{"formula": "adsorbed HBr on a GaN(0001) surface with H on 75% of the top Ga atoms", "case": "coverage 0.95 per nm², reacted: split into Br (on Ga) and H2 (with H from the surface, unbound), 1 Br-H bond opened", "xc": "r2SCAN+rVV10", "remark": "not checked against measurements; the slab has an unscreened polarization field; other products may be lower", "reactive adsorption energy relative to the gas-phase molecule (negative = exothermic) [eV]": -1.57}
{"formula": "Sn(NMe2)4 adsorbed on hydroxylated monoclinic HfO2(001), with 7.6 bridging OH per nm²", "case": "coverage 0.95 per nm², reacted: SnC8H25N4 (with H from the surface, on Hf and O)", "xc": "RPBE-D3//r2SCAN+rVV10", "remark": "not checked against measurements; other products may be lower", "reactive adsorption energy relative to the gas-phase molecule (negative = exothermic) [eV]": -2.05}
{"formula": "InMe3 adsorbed on GaAs(100)-(2×2), ending in As-S pairs", "case": "coverage 0.78 per nm², reacted: split into InC2H6 (on As and S) and CH3 (on As), 1 In-C bond opened", "xc": "rev-vdW-DF2//r2SCAN+rVV10", "remark": "not checked against measurements; other products may be lower", "reactive adsorption energy relative to the gas-phase molecule (negative = exothermic) [eV]": -1.68}
{"formula": "GaMe3 adsorbed on Si(100)-(2×1), with one Br on each dimer atom", "case": "coverage 0.85 per nm², reacted: split into GaC2H6Br (with Br from the surface, unbound) and CH3 (on Si), 1 Ga-C bond opened", "xc": "HSE06-D3//r2SCAN+rVV10", "remark": "not checked against measurements; other products may be lower", "reactive adsorption energy relative to the gas-phase molecule (negative = exothermic) [eV]": -1.35}